Calculated properties

the aqueous oxidation of the Si-Si bond of SiH2(OH)-SiH2F (a cluster model of silicon) by H2O2, 3 further explicit waters, etchant at 1 mol/L, multistep oxidation
functional: ωB97M-V/SMD//B3LYP-D4
remark: this method missed its lab check
gas-phase ΔEel part of the activation Gibbs energy at 25 °C: -16.5 kJ/mol
continuum solvation contribution to the Gibbs energy of activation at 25 °C: 28.5 kJ/mol
vibrational zero-point term in the activation Gibbs energy at T = 25 °C: 1.5 kJ/mol
thermal enthalpy contribution to ΔG‡ at 25 °C: -3.2 kJ/mol
entropic contribution (−TΔS‡) to the Gibbs free energy of activation at 25 °C: 57.7 kJ/mol

bare Mo(110) surface, bis(tert-butylimido)bis(dimethylamido)molybdenum adsorbed, 1.54 nm² surface unit cell
functional: RPBE//r2SCAN+rVV10
remark: not checked against measurements
molecular adsorption energy (negative if bound): -0.41 eV

α-quartz SiO₂, F–N complex (Fᵢ–N(O)), charge +1, spin 1/2, about C1 symmetry, nucleus: Si with 3 O at 1.58 Å and 1 N at 1.84 Å, 1.84 Å from the atom with the most spin
functional: HSE06
remark: the isotropic part lacks core polarization
²⁹Si Fermi contact term: 24.9 MHz
anisotropic part b of the silicon-29 hyperfine interaction (where A∥ = a + 2b): 0.27 MHz

gas-phase reaction Ta(NtBu)(NMe2)3 + H2 → Ta(NtBu)H(NMe2)2 + HNMe2
functional: PBE0-D3(BJ)
magnitude of the imaginary frequency at the transition state: 1088 cm⁻¹
rTS(H-H, breaking): 0.980 Å
Ta···N separation in the TS structure for the bond undergoing scission: 2.135 Å
TS N-H bond distance (bond being made): 1.378 Å
TS Ta-H bond distance (bond being made): 2.053 Å

amorphous multicomponent oxide with In, Ga and Zn cations in a mole ratio of 1:1:4, no defects
functional: LAK ΔSCF on r2SCAN geometries
remark: such values missed their lab check; a learned potential made the glass
change in the mean binding-energy difference O 1s less In 3d (relative to crystalline In2O3, highest of 4 quenched samples): 0.19 eV
spread (1 SD) of the change in the mean O 1s − In 3d core-level binding energy separation among 4 quenched structures: 0.07 eV
change in the mean binding-energy difference O 1s less Zn 2p (relative to crystalline ZnO, mean over 4 quenched samples): -0.29 eV
change in the mean binding-energy difference O 1s less Zn 2p (relative to crystalline ZnO, lowest of 4 quenched samples): -0.39 eV
change in the mean binding-energy difference O 1s less Zn 2p (relative to crystalline ZnO, highest of 4 quenched samples): -0.13 eV
spread (1 SD) of the change in the mean O 1s − Zn 2p core-level binding energy separation among 4 quenched structures: 0.11 eV

the Al-rich antiphase boundary on (1 0 1) with displacement vector 1/2[1 -1 0] in L12 Al3Li
functional: r2SCAN + Landauer transport
remark: this method missed its lab check on pure metals' clean boundaries
ASR (area-specific resistance): 0.321 fΩ m²
average reflection probability R: 22.9 %
ballistic Landauer conductance per unit area: 0.7127 ×10¹⁵ S/m²

3C-SiC, Li substitutional on Si (Li(Si))
functional: r2SCAN with HSE06 band edges
remark: a further charge may be stable
maximum stable charge state, q_max: 0.00 e
lowest stable charge state: -2 e

non-crystalline In-Zn oxide of metal composition In:Zn = 1:3, O atom (neighbours Zn at 1.85 Å (which has 4 O), Zn at 1.86 Å (4 O), In at 2.02 Å (6 O); 3.45 Å from the defect) at an O vacancy (charge +2; the missing O was bonded to 4 Zn; nearest metals Zn at 2.4 Å, Zn at 2.5 Å, Zn at 2.6 Å, Zn at 2.6 Å and Zn at 3.3 Å), broadened by 1 eV, energy scale aligned to the experimental peak of ZnO
functional: r2SCAN with half a core hole
remark: such values missed their lab check; a learned potential made the glass; includes a lasting rearrangement of the glass
O K-edge onset energy (σ = 0.25 Mb): 531.29 eV
O K-edge XAS intensity-weighted average energy (IWAE, 528–548 eV): 539.09 eV
position of the 1st of 4 absorption peaks at the O K edge: 534.4 eV
O K-edge photoabsorption peak location (no. 2 of 4): 536.5 eV
position of the 3rd of 4 oxygen K-edge X-ray absorption peaks: 539.3 eV
energy of the 4th of 4 peaks in the oxygen K-edge X-ray absorption spectrum: 543.3 eV

InGaZnO₄ with an amorphous structure, O atom (of a hydroxyl; neighbours Ga at 2.02 Å (which has 5 O), In at 2.28 Å (6 O), In at 2.33 Å (5 O); H at 0.983 Å; 0.98 Å from the defect) at interstitial H (charge +1; as a hydroxyl; nearest metals In at 2.5 Å, In at 2.7 Å, In at 2.7 Å, Ga at 2.7 Å and Ga at 2.8 Å), broadened by 1 eV, energy scale aligned to the experimental peak of ZnO
functional: r2SCAN with a full core hole
remark: not checked against measurements; a learned potential made the glass
O K-edge absorption cross section at the 1st of 4 peaks: 1.18 Mb
absolute height of the 2nd of 4 peaks in the oxygen K-edge absorption spectrum: 0.98 Mb
photoabsorption cross-section σ at the 3rd of 4 O K-edge peaks: 1.01 Mb
O K-edge NEXAFS peak height (absolute cross section, 4th of 4 peaks): 0.54 Mb

the gas-phase reaction SiCl3OCH(CH2N(CH3)2)(CH3) → CH3N(CH3)CH2C(CH3)O + SiHCl3
functional: ωB97M-V//PBE0-D3(BJ)
remark: not checked against measurements
enthalpy change for the reaction at 298 K: 178.8 kJ/mol

SiCl3CH3 adsorbed on Si-terminated HfSi(210) (axes b < c < a)
functional: r2SCAN+rVV10//rev-vdW-DF2
remark: the same calculation in rev-vdW-DF2 missed its lab check on binding energies
G_ads (harmonic), 10 Pa, 200 °C: 0.47 eV
G_ads (harmonic), 10 Pa, 300 °C: 0.72 eV
G_ads (harmonic), 10 Pa, 400 °C: 0.96 eV

aqueous [Ti(NO2)(OH)3(H2O)], distorted octahedral, singlet, ligand bound by 2 O; ligand, in any protonation state: nitrite
functional: ωB97M-V/SMD//B3LYP-D4 with no outer waters
lowest Wiberg bond order from Ti to the ligand's O: 0.25
highest Wiberg bond order from Ti to the ligand's O: 0.30
minimum Ti–OH Wiberg bond order: 0.97
max. WBI(Ti–OH): 1.08
Wiberg index of the titanium–water bond: 0.27

reaction Ru(cymene)* + O* → Ru(cyclo[C(C(CH3)2)CHCHC(CH3)CHCH])* + OH* on Ru(0001), cymene: p-cymene
functional: RPBE//rev-vdW-DF2
remark: this method puts whole depositions too far uphill
reaction energy relative to isolated adsorbed species, without coadsorbate interactions: 1.37 eV

pristine W(110), N atom (bonded to H and 2 C, and to W of the surface) of intact adsorbed imidazole, surface coverage 0.88 nm⁻²
functional: r2SCAN+rVV10
bond distance R(N–H): 1.02 Å
shortest N–C bond: 1.49 Å
longest N-C bond distance: 1.51 Å
length of the N-W bond to the substrate: 2.20 Å
Δz above the uppermost heavy atom of the adsorbate-free surface: 2.1 Å

wet-etch step in which aqueous OH⁻ breaks the Hf-O bond of the HfO₂ cluster model Hf(OH)₃-OHf(OH)₃, 3 additional explicit water molecules, 1 M etchant, hydrolysis
functional: ωB97M-V/SMD//B3LYP-D4
remark: this method missed its lab check; the change with temperature is unreliable; the metal has fewer neighbors than in many solids, so may react far more easily than its film; the metal may hold too few waters; ωB97M-V's barriers on metals are below measured ones; forms with a further bridge, which can be much lower, were left out
Gibbs free energy barrier at 80 °C (largest rise from the reactants or any preceding minimum): 56.5 kJ/mol
log₁₀(k_TST/s⁻¹) per bond (80 °C, [etchant] = 1 M): 4.5

CH₃C(N)NC on the mixed aluminum/cobalt-terminated CoAl (110) surface
functional: r2SCAN+rVV10//rev-vdW-DF2
remark: the same calculation in rev-vdW-DF2 missed its lab check; the energy of spin polarization is rev-vdW-DF2's; the program warned about an electronic state; the slab's lower magnetic state isn't used
E_form (ref. CH₄(g), NH₃(g), H₂(g)): 3.71 eV

β-Si₃N₄(0001) functionalized with NH₂ at 6.0/nm² and NH at 6.0/nm², band of the C-H stretch of CH3 bonded to N (the higher in wavenumber of 2 such; 2 modes per cell) at the reacting site after the step N-H* + SiMe3(NMe2) → N-SiMe2(NMe2)* + CH4, 1.5 nm² supercell
functional: PBEsol
remark: not checked against measurements; the product may have lower forms
out-of-plane IR intensity per cell: 6.9 km/mol

bare Ru(0001) versus methylated amorphous SiO2 (a model of SiOCH), with 2.8 Si-CH3 and 1.4 OH per nm², initial uptake of tricarbonyl(2,3-dimethylbutadiene)ruthenium with no inhibitor, precursor at 10 Pa
functional: transition-state theory on rev-vdW-DF2//r2SCAN+rVV10 (no better than guessing on published processes)
remark: this method missed its lab check on sticking probabilities; first steps on ideal surfaces, not a film's selectivity; one patch of a glass that a learned potential made; the limits are for a further step that takes 1 s or no time; the slab may have a lower form; this approach missed its lab check on selectivity; uptake on Ru(0001) may be too high; uptake on SiOCH may be too low
lower bound on log10(r_uptake on Ru(0001) / r_uptake on SiOCH) at 250 °C: 12.6
lower bound on log10(r_uptake on Ru(0001) / r_uptake on SiOCH) at 350 °C: 11.6
upper limit of log10 of the uptake rate on Ru(0001) over that on SiOCH at 250 °C: 15.0
upper limit of log10 of the uptake rate on Ru(0001) over that on SiOCH at 350 °C: 14.0

amorphous HfO₂ with 6.7 OH per 100 Å² of surface, reaction O-H* + SiMe3(NHSiMe3) → O-SiMe3* + SiMe3(NH2) (SiMe3(NHSiMe3) = hexamethyldisilazane), A = 1.19 nm², P = 10 Pa
functional: transition-state theory on ωB97M-V//r2SCAN+rVV10
remark: not checked against measurements; one patch of a glass that a learned potential made
−kB d ln k_des/d(1/T) of the gaseous product at 250 °C: 0.91 eV
lg(k_des/s⁻¹) for gaseous product desorption, T = 250 °C: 10.2

pristine Cu(111), ordered monolayer of the amine C18H39N (R-NH2 → RNH2*, R = octadecyl), 5.21 molecules per square nanometre, with 2 in the computational cell
functional: optB88-vdW on rev-vdW-DF2 geometries
remark: this kind of calculation missed its lab check; such changes were mostly too negative; noisy by about 0.05 eV
change in work function after coating (Δφ): -2.86 eV

hydrogen loss from adsorbed CH₃CHCHC (CH₃CHCHC* → CH₃CCHC* + H*) on the Ni/Si-terminated NiSi(010) slab with bulk axes b < a < c
functional: RPBE//rev-vdW-DF2
remark: not checked against measurements
reaction energy relative to isolated adsorbed species, without coadsorbate interactions: 0.21 eV

transformation of HF plus GeH(OH)(GeH₃)₂ into H₂O plus GeHF(GeH₃)₂ under aqueous conditions, purely implicit solvation in pure water, undissociated molecules at 1 M
functional: ωB97M-V/C-PCM//B3LYP-D4
remark: checked against only a few measurements
change in Gibbs energy on reaction at 25 °C: -29.6 kJ/mol

gas-phase dissociative ionization e⁻ + SiH3(OMe) → SiH2(OMe)⁺ + H + 2 e⁻
functional: ωB97M-V//ωB97X-D3(BJ)
remark: not checked against measurements
thermochemical threshold at 0 K: 10.84 eV

ferroelectric o-phase (Pca21) HfO₂ (001) layer between two grounded Ru (0001) contacts, monodomain layer 8 cation planes thick, abrupt junctions, hcp Ru strained to be commensurate with it, P taken as the difference from cubic fluorite
functional: PBEsol on r2SCAN+rVV10 geometries
remark: the same calculation in HSE06 missed its lab check; the electrode is strained by up to 6.4%
EC − EF at the interface that the polarisation points away from: 2.18 eV
electron SBH at the interface on the head side of the polarization vector: 2.37 eV
Φp (P pointing away from the interface): 2.23 eV
hole barrier Φh at the interface with positive bound polarization charge: 2.04 eV

D019 ZrNi3 (P63/mmc), r2SCAN structure
functional: r2SCAN+SOC
Sharvin conductance per unit area through the (0001) plane: 0.337 ×10¹⁵ S/m²
Sharvin conductance per unit area through the (101̄0) plane: 0.177 ×10¹⁵ S/m²
Sharvin conductance per unit area through the (112̄0) plane: 0.178 ×10¹⁵ S/m²
Sharvin conductance per unit area through the (101̄1) plane: 0.270 ×10¹⁵ S/m²

gas-phase dissociative electron attachment e⁻ + ReO2Me → Re(O)Me + O⁻
functional: CCSD(T)//ωB97X-D3(BJ)
remark: not checked against measurements; some of this molecule's thresholds have a large triples correction
thermochemical threshold at 0 K: 5.50 eV

cubic InP (F4̄3m, No. 216), He occupying an interstitial site at an APB on the (110) plane, after shear displacement parallel to the boundary plane, starting from the ideal structure, defect charge q = 0
functional: r²SCAN
helium Bader net charge at the most energetically favourable site within the fault: -0.07 e
shortest interatomic distance from He at its lowest-energy position in the fault: 2.568 Å
Bader charge of He far from the fault: -0.07 e
distance between He and its closest neighboring atom, far from the fault: 2.594 Å
relaxation volume far from the fault: 3.8 Å^3

amorphous multicomponent oxide with In, Ga and Zn cations in a mole ratio of 1:2:1, Zn atom (bonded to 5 O; to 4 O without the defect; 2.26 Å from the defect) at interstitial H (charge -1; as a hydroxyl; nearest metals Zn at 2.3 Å, Ga at 2.4 Å, Zn at 2.9 Å, In at 2.9 Å and Ga at 3.0 Å)
functional: LAK on r2SCAN geometries
remark: such values missed their lab check; a learned potential made the glass; metals trap two of the electrons, and in HSE06 such forms are almost never as stable as charge +1; includes a lasting rearrangement of the glass
electric quadrupole interaction constant C_Q(⁶⁷Zn): 33.2 MHz

amorphous SiOCN with 11% H (modelled as Si40O40N18C10H14), reaction Si-N + H2 → Si-H + H-N of one molecule with one Si-N bond, at the bond with the lowest transition state found
functional: PBE0-D3(BJ) on r2SCAN+rVV10 geometries
remark: barely checked against measurements; the glass is a bond-switching model; probably about 0.2 eV too low, to judge by coupled cluster on molecules
activation energy relative to the molecule's lowest-energy state next to the bond: 1.88 eV

interstitial H in amorphous In-Ga-Zn oxide (In:Ga:Zn = 2:3:1), 174-atom sample no. 4, Fermi level at the conduction band minimum, against ½H2
functional: HSE06 (relaxed in HSE06)
remark: a learned potential made the glass; not checked against measurements; includes a lasting rearrangement of the glass
lowest formation energy over all sites for a hydroxyl next to two trapped electrons at charge -1: 0.00 eV

second transition state in the aqueous cleavage of the Si-O bond of Si(OH)3-OB(OH)3⁻ (a cluster model of borosilicate glass) by HF with H3O⁺, 3 further explicit waters, etchant at 1 mol/L, its parts already together, associative path; at this point: H transfer
functional: B3LYP-D4/C-PCM
length of the Si–O bond to the leaving group: 1.626 Å
magnitude of the imaginary vibrational frequency: 436 cm⁻¹

amorphous TiO₂ with 4.1 OH per 100 Å² of surface, reaction O-H* + HfCl4 → O-HfCl3* + HCl at a full inhibitor layer of trimethoxy(propyl)silane (bound by Si(nPr)(OMe)3 + H* → SiC5H13O2* + CH4O; 2.0 per nm²), less one molecule per cell,, A = 1.46 nm², P = 10 Pa
functional: transition-state theory on rev-vdW-DF2//r2SCAN+rVV10
remark: not checked against measurements; one patch of a glass that a learned potential made; with estimated vibrations
−kB d ln k_des/d(1/T) of the gaseous product at 250 °C: 0.42 eV
lg(k_des/s⁻¹) for gaseous product desorption, T = 250 °C: 11.7